DFT results

Crystal	Case	Theory	Remark	Result
Al termination of θ-CuAl2(110) at an adsorbate coverage of one N atom per simulation cell	cut with its top layer 1.35 Å above the next (Al) layer, termination variant 1, 163 Å² surface cell	PBEsol + Boltzmann transport	the same calculation in r2SCAN missed its lab check on pure metals	1 - p (0 for a specular surface) 0.643; excess resistivity × film thickness per surface, thick-film limit, mean over current directions 8.03 μΩ cm nm; thickness-normalized surface resistivity contribution, Δρ·t per surface, thick film, [001] current direction 7.25 μΩ cm nm; thickness-normalized surface resistivity contribution, Δρ·t per surface, thick film, [1-10] current direction 8.82 μΩ cm nm; diffuse scattering cross section per defect 43.5 Å²; added resistivity × thickness versus the clean surface, scaled to one defect per nm² 5.43 μΩ cm nm
Al-terminated θ-CuAl2(110) under a thin melt-quenched SiC layer	layer of 44 atoms per nm², mean of 2 samples, cut with its top layer 1.35 Å above the next (Al) layer, termination variant 1, 163 Å² surface cell	r2SCAN + Boltzmann transport	this method missed its lab check on pure metals; a learned potential made the layer	1 - p (0 for a specular surface) 0.876; excess resistivity × film thickness per surface, thick-film limit, mean over current directions 11.47 μΩ cm nm; thickness-normalized surface resistivity contribution, Δρ·t per surface, thick film, [001] current direction 10.20 μΩ cm nm; thickness-normalized surface resistivity contribution, Δρ·t per surface, thick film, [1-10] current direction 12.75 μΩ cm nm
Si-terminated fluorite-structure CoSi2(111) with 6.8 × 10¹⁴ N atoms/cm², randomly deposited and then annealed	mean of 2 samples, cut with its top layer 0.77 Å above the next (Co) layer, 147 Å² surface cell	r2SCAN + Boltzmann transport	this method missed its lab check on pure metals; some of the deposited atoms didn't stay	1 - p (0 for a specular surface) 0.707; dρ/d(1/t) per surface in the thick-film limit 13.35 μΩ cm nm
F adatom on fcc Ir(110), one per surface cell	125 Å² surface cell	PBEsol+SOC + Boltzmann transport	the same calculation in r2SCAN missed its lab check	1 - p (0 for a specular surface) 0.507; excess resistivity × film thickness per surface, thick-film limit, mean over current directions 3.73 μΩ cm nm; thickness-normalized surface resistivity contribution, Δρ·t per surface, thick film, [1-10] current direction 2.88 μΩ cm nm; thickness-normalized surface resistivity contribution, Δρ·t per surface, thick film, [001] current direction 4.58 μΩ cm nm; diffuse scattering cross section per defect 8.9 Å²; added resistivity × thickness versus the clean surface, scaled to one defect per nm² 0.65 μΩ cm nm
Al-terminated CsCl-type RuAl(100) with 7.7 O atoms per nm², deposited at random and annealed	mean of 2 samples, 142 Å² surface cell	r2SCAN + Boltzmann transport	this method missed its lab check on pure metals; a wider cell would probably scatter more	1 - p (0 for a specular surface) 0.538; dρ/d(1/t) per surface in the thick-film limit 4.49 μΩ cm nm
MnP-type PdSi(010) carrying a lone N adsorbate in every surface cell	137 Å² surface cell	PBEsol + Boltzmann transport	the same calculation in r2SCAN missed its lab check on pure metals	1 - p (0 for a specular surface) 0.739; excess resistivity × film thickness per surface, thick-film limit, mean over current directions 17.27 μΩ cm nm; thickness-normalized surface resistivity contribution, Δρ·t per surface, thick film, [100] current direction 14.05 μΩ cm nm; thickness-normalized surface resistivity contribution, Δρ·t per surface, thick film, [001] current direction 20.46 μΩ cm nm; diffuse scattering cross section per defect 41.2 Å²; added resistivity × thickness versus the clean surface, scaled to one defect per nm² 9.64 μΩ cm nm
C54 TiSi2(001) under a thin melt-quenched SiC layer	layer of 45 atoms per nm², mean of 2 samples, 157 Å² surface cell, with a the shortest axis and c the longest	LAK + Boltzmann transport	the same calculation in r2SCAN missed its lab check on pure metals; a learned potential made the layer; the bare face reconstructs in this cell	1 - p (0 for a specular surface) 0.795; excess resistivity × film thickness per surface, thick-film limit, mean over current directions 13.02 μΩ cm nm; thickness-normalized surface resistivity contribution, Δρ·t per surface, thick film, [100] current direction 14.36 μΩ cm nm; thickness-normalized surface resistivity contribution, Δρ·t per surface, thick film, [010] current direction 11.66 μΩ cm nm
P21/m AuAl(010) roughened by 0.5 monolayer of its own atoms on random lattice sites	mean of 2 samples, 160 Å² surface cell, cell with β = 92°	PBEsol + Boltzmann transport	the same calculation in r2SCAN missed its lab check on pure metals; a wider cell would probably scatter more	1 - p (0 for a specular surface) 0.719; excess resistivity × film thickness per surface, thick-film limit, mean over current directions 14.44 μΩ cm nm; thickness-normalized surface resistivity contribution, Δρ·t per surface, thick film, [100] current direction 18.27 μΩ cm nm; added resistivity times thickness per surface of a thick film (current perpendicular to [100]) 10.58 μΩ cm nm